{"compound": "freestanding (111)-oriented film of cubic HfO2 (P-43m, 5 cation layers thick)", "system": "pristine surface, fixed symmetry", "method": "r²SCAN+rVV10", "remark": "the same calculation in HSE06 missed its lab check; keeps its phase only while its symmetry is held; the k-mesh can miss a band edge", "depth of the bulk valence band maximum below the higher of the two surface vacuum levels [eV]": 7.73, "ionisation energy from the bulk band edge (face with the lower vacuum level) [eV]": 7.68}
{"compound": "unsupported (111) nanosheet comprising 5 cationic layers of orthorhombic Pca21-ZrO2", "system": "slab at +3% equibiaxial strain, polar axis along [001], coverage of 1 OH⁻ (positive face) and 1 H⁺ (negative face) per 49 Å²", "method": "one-shot HSE06 on r²SCAN+rVV10 orbitals and geometries", "remark": "not checked against measurements; sensitive to the arrangement of H; the k-mesh can miss a band edge", "ionization potential (IP) on the positive-polarization side [eV]": 7.59, "ionisation potential at the negatively polarised face [eV]": 6.80, "electron affinity (EA) on the face with positive polarisation charge [eV]": 2.23, "EA of the negatively polarized surface [eV]": 1.44, "computed band gap (counting any surface states) [eV]": 5.36}
{"compound": "freestanding (100)-oriented antipolar Pbca Hf0.5Zr0.5O2 thin film with a thickness of 6 cation layers", "system": "10.0 × 5.2 × 5.1 Å cell setting, Hf/Zr ordered in alternate layers, 2 O removed per 27 Å² of each surface and 2 F added per atom removed", "method": "HSE06 on r²SCAN+rVV10 geometries", "remark": "this method missed its lab check; the k-mesh can miss a band edge", "ionization energy from the bulk VBM averaged over both surfaces [eV]": 8.75}
{"compound": "a free-standing (100) film of 5 cation layers cut from brookite (Pbca) TiO2", "system": "indexed on a 9.2 × 5.4 × 5.1 Å cell, bare", "method": "one-shot HSE06 on r²SCAN+rVV10 orbitals and geometries", "remark": "not checked against measurements; the k-mesh can miss a band edge", "higher of the two faces' vacuum levels minus the valence band edge energy [eV]": 8.91, "ionisation energy on the lower-vacuum-level side [eV]": 8.75}
{"compound": "unsupported (001) nanosheet comprising 6 cationic layers of orthorhombic Pca21-ZrO2", "system": "polar axis [001], (1×2) surface cell of 53 Å² with 2 × (OH⁻ adsorbed on the P+ surface, H⁺ on the P− surface) and 1 Sr_Zr + 1 V_O, dopants at the slab center", "method": "one-shot HSE06 on r²SCAN+rVV10 orbitals and geometries", "remark": "not checked against measurements; sensitive to the arrangement of H; the k-mesh can miss a band edge", "ionization potential (IP) on the positive-polarization side [eV]": 7.27, "ionisation potential at the negatively polarised face [eV]": 7.76, "electron affinity (EA) on the face with positive polarisation charge [eV]": 2.14, "EA of the negatively polarized surface [eV]": 2.63, "computed band gap (counting any surface states) [eV]": 5.13}
{"compound": "substrate-free SnO2 film (tetragonal rutile, P42/mnm) with (001) orientation and 7 layers of cations", "system": "without adsorbed species", "method": "one-shot HSE06 on r²SCAN+rVV10 orbitals and geometries", "remark": "not checked against measurements; the k-mesh can miss a band edge", "ionisation energy I (mean of top and bottom faces) [eV]": 7.55}
{"compound": "substrate-free film of 3 cation layers cut parallel to (11-20) from a wurtzite-type AlN crystal (P63mc)", "system": "without adsorbed species", "method": "one-shot HSE06 on r²SCAN+rVV10 orbitals and geometries", "remark": "not checked against measurements; the k-mesh can miss a band edge", "ionisation energy I (mean of top and bottom faces) [eV]": 6.12, "depth of the conduction band minimum below the vacuum level, averaged over both faces [eV]": 2.91, "computed band gap (counting any surface states) [eV]": 3.22}